First-principles data

Within DFT (PBEsol), Cu2ZnGeSTe3 (Amm2) is found to have an electronic density of states near the Fermi level (within about 0.4 eV) of 0.344 states/eV per atom and an energy relative to the ordered Cm structure of 27.15 meV/atom. TaNbNi2Si2 (Pmn21) (at 8 GPa) was studied in DFT (PBEsol), where its electronic density of states near the Fermi level (within about 0.4 eV) equals 0.567 states/eV per atom. In5AlN3Sb3 (P3m1) was studied in r²SCAN+rVV10, where its electronic density of states near the Fermi level (within about 0.4 eV) equals 0.295 states/eV per atom. Within HSE03, Al3P2As (C2/m) (Immm ordering) is found to have an electronic density of states near the Fermi level (within about 0.4 eV) of 0.265 states/eV per atom.